GaInZnO4 (R3m), Au_Zn, ordered cell, defect charge +1, defect density 1e20 cm⁻³, scattering by free carriers not included by r2SCAN + T-matrix and Boltzmann transport (remark: this method missed its lab check on dopants that give free carriers; the defect's scattering is probably a little low; the real, disordered material conducts heat much less well) → mean inverse phonon lifetime at 0.5 THz from defect-induced force-constant changes alone 0.018 ns⁻¹, mean inverse phonon lifetime at 1 THz from defect-induced force-constant changes alone 0.29 ns⁻¹, mean inverse phonon lifetime at 1.5 THz from defect-induced force-constant changes alone 1.7 ns⁻¹, mean inverse phonon lifetime at 2 THz from defect-induced force-constant changes alone 6.5 ns⁻¹, mean inverse phonon lifetime at 3 THz from defect-induced force-constant changes alone 55 ns⁻¹, mean inverse phonon lifetime at 4 THz from defect-induced force-constant changes alone 55 ns⁻¹
(101)-oriented α-cristobalite SiO2 with a single-silanol surface concentration of 4.9 × 10¹⁴ cm⁻², Ru atom (in H3N2Ru; bonded to 2 N, and to 2 O of the surface) of the adsorbed product of the step O-Ru(C5H5)* + N2H4 → O-Ru(NHNH2)* + CpH (earlier: RuCp2 binds at O-H and loses Cp as CpH), θ = 0.61 nm⁻² by r2SCAN on r2SCAN+rVV10 geometries (remark: the product may have lower forms) → Bader charge on Ru in the ground state 0.92 e, final-state Bader charge of Ru, including the core-hole charge 0.97 e, m_spin at the Ru site (ground state) 1.76 μ_B, local spin magnetic moment on Ru in the core-hole state 1.44 μ_B, Bader electrons gained by the adsorbate upon core-hole creation (overestimates the charge transfer) 0.53
clean (0001) surface of ruthenium, AlCl3 adsorbed, 1.01 nm² surface unit cell by rev-vdW-DF2//r2SCAN+rVV10 (remark: this method missed its lab check on desorption) → molecular adsorption energy (negative if bound) -2.29 eV